{"compound": "monoclinic ZrO2", "space_group": "P21/c", "system": "La on Zr's site next to Ta on Zr's site, charge 0", "method": "r²SCAN", "remark": "such values missed their lab check, which had only other elements", "initial-state Zr 3d core-level shift ΔE_B with respect to the perfect crystal for the atom at 4.5 Å from the defect centre [eV]": 0.06, "initial-state Zr 3d core-level shift ΔE_B with respect to the perfect crystal for the atom at 4.7 Å from the defect centre [eV]": -0.13}